(041) orthorhombic Sc4O surface (space group Cmce)
functional: DFT-r2SCAN
surface formation energy: 1.24 J/m^2

(120) beta-NaFeO2-type GaLiSe2 surface
functional: r2SCAN+rVV10
surface formation energy: 0.53 J/m^2

(20-21) ZnTi2N MAX phase surface
functional: DFT-r2SCAN
surface formation energy: 1.93 J/m^2

(21-30) hexagonal ZnNa6O4 surface (space group P6_3mc)
functional: r2SCAN+rVV10
surface formation energy: 0.70 J/m^2

(0001) trigonal AlCrVC surface (space group P-3m1)
functional: DFT-r2SCAN
surface formation energy: 2.48 J/m^2

(111) cubic AgIrSc2 surface (space group Fm-3m)
functional: r2SCAN+rVV10
surface formation energy: 1.63 J/m^2

(100) orthorhombic Pb2IrLa5 surface (space group Pbam)
functional: r2SCAN+rVV10
surface formation energy: 0.90 J/m^2

(20-1) monoclinic Ag8Cd3Ge4WTe12Se4 surface (space group Cm)
functional: r2SCAN+rVV10
remark: perhaps lowered by a distortion
surface formation energy: 0.34 J/m^2

L12 Pd3Sn (space group Pm-3m), (221) surface
functional: DFT-r2SCAN
surface formation energy: 1.43 J/m^2

(100) monoclinic ZrCd3Ag8Ge4Te12Se4 surface (space group Cm)
functional: r2SCAN+rVV10
surface formation energy: 0.35 J/m^2

(10-10) trigonal Cd4CaTe5 surface (space group P3m1)
functional: DFT-PBEsol
surface formation energy: 0.25 J/m^2

(01-11) trigonal Nb2MgBa3O9 surface (space group P-3m1)
functional: DFT-r2SCAN
surface formation energy: 1.14 J/m^2